DFT results

Within ωB97X-D3(BJ), gaseous TaCl3(OiPr)2 (name: trichlorodiisopropoxotantalum) is found to have a largest Cl–Ta–O bond angle of 122 deg and an angle O-Ta-O of 117 deg.